DFT results

r2SCAN gives an O atom (bonded to 1 In, 1 Ga and 2 Zn at 1.89 to 2.20 Å) in amorphous In-Ga-Zn oxide (In:Ga:Zn = 1:2:1) (defect-free, quenched sample 1) (remark: such values missed their lab check; a learned potential made the glass) a ¹⁷O quadrupole coupling C_Q (eQV_zz/h) of -2.70 MHz and a η<sub>Q</sub> of 0.61. PBEsol ΔSCF on r²SCAN+rVV10 geometries gives a Ti atom (bonded to 4 I) of gaseous titanium tetraiodide (TiI4) (isolated molecule) (remark: less sure for a transition metal in a compound) a Ti 2p3/2 chemical shift referenced to the titanium atom bonded to 4 Cl in the free TiCl<sub>4</sub> molecule of -1.73 eV. RPBE//rev-vdW-DF2 predicts that the reaction Zn(hfac)* → Zn* + hfac* on Rh(111) (hfac: hexafluoroacetylacetonate) has a reaction barrier measured from the adsorbed reactant of 0.20 eV. r2SCAN gives Si_Al at the Σ3 (112)[1-10] STGB in CsCl-type IrAl (one solute atom per 0.88 nm²) (remark: not checked against measurements) a lowest segregation energy, referenced to a substitutional site in bulk IrAl (negative values favour segregation) of -0.49 eV. transition-state theory on r²SCAN+rVV10 predicts that the reaction HfCl4 → HfCl3* + Cl* at a full inhibitor layer of bis(dimethylamino)dimethylsilane (bound by SiMe2(NMe2)2 → SiC6H17N2* + ½ H2; 1.2 per nm²), less one molecule per cell, on bare Pt(111) (1.67 nm² cell, gas at 10 Pa) (remark: not checked against measurements; an unconfirmed saddle; with estimated vibrations) has an Arrhenius activation energy of the reaction from the adsorbed state at 250 °C of 0.50 eV, a log10 of the first-order pre-exponential factor for reaction of the adsorbed species in s⁻¹ at 250 °C of 13.1, a log10 of the rate constant from the adsorbed state in s⁻¹ at 250 °C of 8.3, a log10 of the reverse rate constant in s⁻¹ at 250 °C of 9.2 and a log10 of the site-normalised forward rate (s⁻¹) at 250 °C, reverse step neglected of 4.1. r²SCAN+rVV10 gives a neutral Ga atom on Si's site in biaxially strained (−1.5%) clean Si(001)-(2×1) (2.29 nm² cell) (remark: this method missed its lab check; includes a rearrangement of the surface; may include the trapping of the dopant's carrier) an E<sub>seg</sub>(9→4), inter-row site, negative = favourable of -0.19 eV and an energy change on moving the atom from the ninth to the fourth layer, beneath a dimer row of -0.23 eV. PBEsol gives the 180° wall between polar domains on the (11-20) plane of wurtzite GaN (the armchair inversion boundary, at -4% biaxial strain across the polar axis) (remark: not checked against measurements) a domain wall energy of 469.6 mJ/m², a Peierls energy barrier for one-step translation of the whole domain wall of 428.6 mJ/m² and a polarization jump across the domain wall of 303.2 μC/cm². r²SCAN+rVV10 gives AlMe3 adsorbed on bare Si(100), with buckled dimers (p(2×2)) (coverage 0.85 per nm², reacted: split into AlC2H6 (on Si) and CH3 (on Si), 1 Al-C bond opened) a net Bader charge on the adsorbate's original atoms of 0.01 e and an adsorbate-induced shift of the vacuum level of -0.19 eV.